{"formula": "BaCuGe3", "case": "(100) film, about 9 Å thick (on the ordered crystal's own axes), with Pt for the outermost Cu", "xc": "HSE12+SOC", "remark": "doubtful: this k-mesh is coarse for a metal", "work function [eV]": 3.91}